Calculated properties

the reaction Ru(C2H5)Cp(CO)2* + O* → Ru(cyclo[CCHCHCHCH])(C2H5)(CO)2* + OH* on Ru(10-11) was studied in harmonic transition-state theory on optB88-vdW//rev-vdW-DF2 (remark: the same calculation in rev-vdW-DF2 missed its lab check on barriers), where its log10 of the forward rate coefficient in s⁻¹ per surface site at 200 °C, for unit coverages of the reactants equals 4.7, its log10 of the forward rate coefficient in s⁻¹ per surface site at 300 °C, for unit coverages of the reactants equals 6.2 and its log10 of the forward rate coefficient in s⁻¹ per surface site at 400 °C, for unit coverages of the reactants equals 7.3.

B on Si's site at the C core of the 90° Shockley partial in cubic C1 Si1 (space group #216) (Burgers vector 1/6⟨112⟩, line along ⟨110⟩, glide plane (111), core structure: glide set, with the double-period reconstruction, one defect per 12.3 Å of line) was studied in dielectric-dependent r²SCAN hybrid on r²SCAN geometries (remark: the same calculation in r2SCAN missed its lab check in Si), where its dislocation binding energy with the Fermi level at the middle of the band gap, positive if attractive, defect charge -1 in the bulk and 0 at the dislocation core equals 0.84 eV.

An O atom (bonded to 4 In; 2.94 Å from the defect) at interstitial H (charge +1; as a hydroxyl; nearest metals Zn at 2.5 Å, In at 2.6 Å, In at 2.7 Å, In at 2.9 Å and In at 3.1 Å) in non-crystalline In-Zn oxide of metal composition In:Zn = 5:1 was studied in HSE06 on r²SCAN geometries (remark: such values missed their lab check; a learned potential made the glass; the sign means little, as η is near 1), where its C_Q(¹⁷O) equals 3.33 MHz.

Within PBEsol ΔSCF on HSE06 geometries, a Hf atom (bonded to 6 O at 2.01 to 2.23 Å; 2.3 Å from the defect's centre; 0.4 Å into the amorphous HfO2 from the interface) at an O vacancy (charge 0; 0.9 Å into the amorphous InGaZnO4 from the interface) in a stack of a-HfO2 on a-InGaZnO4 (remark: atoms' shifts narrowly missed their lab check; one small model of the interface; the frozen core made Hf's shifts 21% too large in test molecules) is found to have a Hf 4f core-level shift (CLS) referenced to the same atom in the defect-free cell of -0.18 eV, a Hf 4f binding-energy shift excluding final-state screening, vs. the same atom with no defect of -0.03 eV and a ΔEB^final(Hf 4f), screening term only, vs. the same atom without the defect of -0.15 eV.

Within r²SCAN+rVV10, AsH3 on fluorinated bixbyite In2O3(111) (3.4 bridging F/nm²) (molecular adsorption, coverage 0.56 nm⁻²) (remark: not checked against measurements) is found to have a binding energy to the surface (negative if bound) of -0.73 eV.

Those unreacted N-H bonds that were held in place (1 per cell) around the step N-H* + HfCl4 → N-HfCl3* + HCl on (10-10) face of beta-Si3N4 carrying 4.5 NH2 sites and 4.5 NH sites per nm² (slab model with a cell area of 1.3 nm²) was studied in finite-field PBEsol (remark: not checked against measurements; each bond is taken as a local mode), where its total IR int. of their str. modes (before step, out-of-plane E-field) equals 3 km/mol.

The removal of one surface atom as SiO(g) on O/NiSi(010) (coverage 10.6 atoms nm⁻², clean starting surface, Pnma cell with b shortest) (in-plane supercell area: 1.13 nm2) was studied in r²SCAN+rVV10 (remark: not checked against measurements; a rebuilt layer, which a real surface needn't reach; an upper bound; the starting surface has a lower form), where its removal energy of the most easily removed site found, with surface species providing any ligands equals 4.78 eV.

Interstitial P in zinc-blende InP (space group F-43m) (charge +1, Cs symmetry, local vibrational mode: the 2nd highest of 7 found about its light atoms) was studied in HSE06 at r²SCAN's lattice, where its vibrational wavenumber in the harmonic approximation using a cell with 64 sites and a single k point equals 405 cm⁻¹.

Within rev-vdW-DF2, the reaction Co(CO)3(NO)* → Co(CO)2(NO)* + CO* on Si-terminated CoSi2(111) precovered with 2.7 N(CH3)2 per nm² (periodic surface cell of 1.12 square nanometres) (remark: this method missed its lab check on clean surfaces' barriers; any barrier to entering the layer is left out; DFT didn't follow the whole path) is found to have a transition-state energy relative to the gas-phase reactant of -0.09 eV.

An O atom (neighbours Ga at 1.88 Å (which has 5 O), In at 2.14 Å (6 O), In at 2.33 Å (6 O), In at 2.44 Å (4 O); 3.51 Å from the defect) at an O vacancy with one H 2.4 Å away (charge 0; as H on metal; the missing O was bonded to 1 In and 2 Ga; the metals nearest to the vacant site are In at 1.8 Å, In at 2.4 Å, Ga at 2.6 Å, Zn at 3.0 Å and Ga at 3.5 Å) in a-In–Ga–Zn–O with cation ratio In:Ga:Zn = 2:1:1 was studied in HSE06 on r²SCAN geometries (remark: a learned potential made the glass; this form is never the stable one in HSE06), where its s-like net spin within the atom's PAW radius equals 0.004 electrons and its p component of the local spin magnetization in the PAW sphere equals 0.030 electrons.

Within harmonic transition-state theory on r²SCAN+rVV10//rev-vdW-DF2, the reaction SiH2Cl2* → SiHCl2* + H* on Ru/Si-terminated CsCl-type RuSi(110) with 16.5 Ru per nm² preadsorbed (periodic surface cell of 0.97 square nanometres) (remark: the same calculation in rev-vdW-DF2 missed its lab check on clean surfaces' barriers; the surface itself rearranges; the program warned about an electronic state; an adsorbed state may be short-lived; no saddle was found on the path; further bonds break past the saddle) is found to have a log₁₀(k_−1/s⁻¹), reverse step, per site with θ = 1 for each reacting adsorbate, T = 300 °C of -9.9.

Within HSE06 on r²SCAN+rVV10 geometries, the (011)-oriented head-to-tail 90° domain wall in the Pca21 phase of Hf0.5Zr0.5O2 (a twin that exchanges b and c, by the operation (a,c,-b), cations ordered in planes that alternate along a) (remark: not checked against measurements) is found to have a calculated band gap (of a single domain, on the supercell's k-mesh) of 5.7 eV, a calculated band gap (with the walls, on the supercell's k-mesh) of 5.3 eV, a VBM shift relative to a single domain of 0.07 eV, a ΔE_CBM (vs. single domain) of -0.33 eV and a size of the potential step across the wall of 0.41 eV.